Computed values

Y6RhZn (I4/mmm, #139)
functional: r2SCAN
plasma frequency: 1.99 eV
rms Fermi velocity: 2.39 ×10⁵ m/s
resistivity times mean free path: 31.6 ×10⁻¹⁶ Ω m²
lowest plasma frequency: 1.95 eV
highest plasma frequency: 2.07 eV
resistivity times mean free path along best axis: 29.8 ×10⁻¹⁶ Ω m²

Cs4NaPa3Se8 (R-3m, #166)
functional: r2SCAN+rVV10
sizes of spin moments (with spin-orbit coupling, Pa): 1.03 μB

KMoBr6 (C2/c, #15)
functional: HSE06
sizes of the largest moments within atomic spheres (Mo): 0.83 μB

C9H21O4P (P63, #173)
functional: r2SCAN+rVV10
formation energy: -0.41 eV/atom